Computed values

H loss from Ta(CH3O)4(NH3)* to give Ta(CH3O)4(NH2)* and H* on the N-terminated (10-11) facet of epsilon-TaN
functional: RPBE//rev-vdW-DF2
reaction barrier measured from the adsorbed reactant: 0.99 eV

amorphous indium zinc oxide with an atomic In:Zn ratio of 1:1, Zn atom (neighbours O at 1.85, 1.93 and 2.02 Å; H at 1.86 Å; nearest metal Zn at 2.84 Å; 1.86 Å from the defect) at an O vacancy holding one H (charge +1; as H on metal; the missing O was bonded to 1 In and 3 Zn; nearest metals In at 1.8 Å, Zn at 2.1 Å, Zn at 2.3 Å, Zn at 3.1 Å and Zn at 3.3 Å)
functional: HSE06 ΔSCF on r²SCAN geometries
remark: not checked against measurements; a learned potential made the glass; includes a lasting rearrangement of the glass; without the cell's charged background, about 0.2 eV higher per unit of positive charge
EB(Zn 2p) − ⟨EB(Zn 2p, defect-free film)⟩: 0.19 eV

rock salt GaN with Zn on 12.5% of the cation sites and Sn on 12.5% of the cation sites, stress-free, one quasi-random Ga36Zn6Sn6N48 cell
functional: DFT (PBEsol)
remark: the same calculation in r2SCAN+rVV10 missed its lab check
ΔE vs. wurtzite (B4): 709.4 meV per formula unit

Ir(CH2CHCH)* → Ir* + CH2CHCH* (IrAl(110), Al/Ir-terminated, precovered with 5.9 Al(CH3) nm⁻²), slab cell with a surface area of 1.02 nm²
functional: harmonic transition-state theory on optB88-vdW//rev-vdW-DF2
remark: the same calculation in rev-vdW-DF2 missed its lab check on clean surfaces' barriers; the saddle is mainly another motion than the bond's breaking
log10 of the reverse reaction rate per site in s⁻¹ at unit coverages and 300 °C: 3.3